DFT results

hexagonal YH₂F (P6/mmm, hexagonal) by PBEsol -> computed VBM–CBM gap 1.05 eV
rhombohedral ordered LiTa₀.₅Nb₀.₅O₃ (R3, rhombohedral) by SevenNet-0+D3(BJ) (machine-learned potential) -> cell volume per atom 10.7 Å^3/atom
Sn3Ge5 (Amm2), neutral Cu interstitial, 32-atom cell by r2SCAN+rVV10 -> DOS near EF (about ±0.4 eV) 0.134 states/eV per atom
orthorhombic sodium fluoroborate(001), 13.8 Å thick layer by r2SCAN -> E_surf 0.19 J m-2
C54 titanium disilicide(001), 12.8 Å thick layer by r2SCAN -> E_vac − EF 3.58 eV [experiment: TiSi2 (Fddd): work function = 3.95 eV]
tetragonal Ba₄Zr₂HfPbO₁₂ (I4/mmm, tetragonal) by PBEsol -> ΔEf -3.05 eV per atom
Sn2SiGeO8 (Immm) by HSE06 (remark: doubtful: it includes the strain energy of another functional's geometry) -> excess enthalpy over a mechanical mixture of Cmmm SnSiO₄ and Cmmm SnGeO₄ 4.028 meV/atom
Sn2GeSi (R3m), (11-20) surface, 6.4 Å film, hydrogen-capped by PBEsol -> IP 4.68 eV